DFT-LDA predicts that MgHg2ZnTe4 (space group P-4m2) has a calculated electronic band gap of 0.3 eV.

PBE0 gives HfPtSi (space group F$\bar{4}$3m) (uniaxial strain ε = +1% along [001]) a calculated direct gap E$_g$,dir of 3.650 eV.

PET-MAD-S 1.6+D3(BJ) (machine-learned potential) predicts that LuHTeSe (space group Pm) has a compression modulus of 26 GPa.

GGA-PBEsol predicts that CdMg$_2$Te$_3$ (space group Cc) has a volume of 34 Å³/atom.